Simulation summary

| formula | symmetry | theory | mean atomic volume [Å³/atom] |
|---|---|---|---|
| Al$_3$NAs$_2$ | I$\bar{4}$m2 | r²SCAN | 17.7 |
| In$_5$AlSb$_6$ | Cm | GGA-PBE | 35.7 |